DFT results

Compound & Space group & Case & Functional & Remark & Result \\
\hline
Ge₂Si₃ & No. 12 & - & LDA & doubtful: it includes the strain energy of another functional's geometry & E_f 0.01 eV atom⁻¹ \\
Ta₂NbC₃ & No. 164 & substitutional W impurity at the Nb site, sublattice concentration 1/4 & r²SCAN & - & DOS within ~0.4 eV of EF 0.307 states/eV per atom \\
TaNbCN & No. 160 & substitutional Ti impurity at the Nb site, sublattice concentration 1/7 & MACE-MPA-0 (machine-learned potential) & - & energy of substitution -1.31 eV \\
ZrHf₅C₆ & No. 12 & - & SCAN & - & volume per atom 12.4 Å3/atom \\
zirconium(IV) telluride & No. 164 & neutral native Te interstitial, 27-atom simulation cell & LDA & - & DOS within ~0.4 eV of EF 0.446 states/eV per atom \\
Ti3Ta2Si3 & Ama2 & neutral Ti-on-Ta antisite (15-fold site), 32-atom cell & LDA & - & DOS within ~0.4 eV of EF 0.744 states/eV per atom \\
molybdenum diphosphide & No. 194 & substitutional Ta impurity at the Mo site, sublattice concentration 1/8 & PET-OMat-S (machine-learned potential) & - & energy of substitution -0.09 eV \\
LiAg₃(0001) surface & No. 194 & t_film = 11.7 Å & PBEsol & - & work function φ 4.19 eV \\